Simulation summary

Q: What does r2SCAN+rVV10 give for Ce4As3 (I-43d)?
A: The J_s is 0.42 T and the spin polarization ratio at the Fermi level is 8 %.

Experimentally, Co (hcp, P63/mmc) has a saturation magnetisation of 1.81 T.
Task: estimate the r2SCAN result for dhcp Co (P63/mmc).
Answer: J_s 1.94 T and spin polarization ratio at the Fermi level -59 %

Task: estimate the r2SCAN+U result for RhCoNiO4 (No. 91).
Answer: J_s 0.31 T and spin polarization ratio at the Fermi level -100 %

Q: What does r2SCAN give for Pt3Y7 (No. 186)?
A: The J_s is 0.11 T and the spin polarization ratio at the Fermi level is 24 %.